Calculated properties

## ScTe3 [Cmcm]
vdW-DF3-opt2 results
calculated VBM–CBM gap: 0.00 eV